DFT results

formula	space group	method	result
Ba3In2O6	I4/mmm	r2SCAN	enthalpy of formation -2.42 eV per atom
chalcopyrite As2SnZn	I-42d	strained cells' levels (r²SCAN, without spin-orbit coupling)	valence-band deformation potential 1.8 eV
Y6Se2S	P21/c	r2SCAN	volumetric mass density 5.05 g/cc; energy above the lowest-energy combination of other phases 80 meV atom⁻¹; cohesive energy per atom 4.96 eV per atom; density of states at the Fermi energy 0.63 per eV per atom
Ag2CdSeSiTe3	P1	Slack's formula on r²SCAN+rVV10's elastic constants	κL (Slack, 300 K) 0.7 W/(m K)
MgIn2N2	R-3m	r2SCAN	lattice contribution to the thermal conductivity along a at 300 K (Boltzmann transport, r2SCAN functional) 9.87 W/(m K); κph(300 K) parallel to b from the Peierls–Boltzmann equation at the r²SCAN level 9.87 W/(m K); c-axis κ_lat at 300 K from first-principles Boltzmann transport (r²SCAN) 9.24 W/(m K); phonon mean free path at 50% cumulative lattice thermal conductivity at 300 K (BTE, r2SCAN) 34.7 nm; lattice contribution to the thermal conductivity at 300 K (directional average, single isotope per element, r2SCAN + BTE) 9.68 W/(m K); Γ_4ph/Γ_total of heat-carrying phonons at 300 K (r2SCAN, BTE) 7.0 %
ScSrTe4Y	Pnma	r²SCAN with independent particles and HSE06's gap	variation of the optical absorption onset with polarisation 0.20 eV; high-frequency dielectric constant ε∞ in the independent-particle approximation 8.14; photovoltaic efficiency limit for an absorber thickness of 500 nm 16.9 %; α at λ = 589 nm 3.66 per μm
B3O6Sb	C2	r²SCAN+rVV10	cell volume per atom 10.7 Å^3/atom
Ga2GeS	I-42d	r2SCAN	electron-phonon coupling strength calculated with r2SCAN at a hole concentration of 0.1 per atom 1.39; logarithmic average phonon frequency ω_log at 0.1 holes per atom in r2SCAN 12.5 meV; Tc (anisotropic, r2SCAN, 0.1 holes/atom) 17.0 K; r2SCAN superconducting transition temperature at a doping of 0.1 holes per atom 16.5 K